Calculated properties

Within hybrid DFT (HSE06), B on Al's site next to Ca on Al's site in wurtzite AlN (P63mc) (charge 0, spin 1/2, about Cs symmetry, nucleus: N with 1 B at 1.44 Å, 2 Al at 1.89 Å and 1 Ca at 2.25 Å, 3.36 Å from the atom with the most spin) is found to have a principal component of A(¹⁴N) with the smallest absolute value of -0.04 MHz, a principal component of A(¹⁴N) with the second-largest magnitude of -0.11 MHz, a principal ¹⁴N hyperfine coupling constant of largest magnitude of 3.96 MHz and a core contribution to A_iso(¹⁴N) of -1.26 MHz.
Within hybrid DFT (HSE06), rhodium replacing gallium in wurtzite gallium nitride (P6₃mc) (charge 0, spin 1, about C3v symmetry, nucleus: N with 3 Ga at 1.96 Å and 1 Rh at 1.99 Å, 1.99 Å from the atom with the most spin) is found to have a principal component of A(¹⁴N) with the smallest absolute value of 0.14 MHz, a principal component of A(¹⁴N) with the second-largest magnitude of 0.14 MHz, a principal ¹⁴N hyperfine coupling constant of largest magnitude of -4.07 MHz and a core contribution to A_iso(¹⁴N) of 0.30 MHz.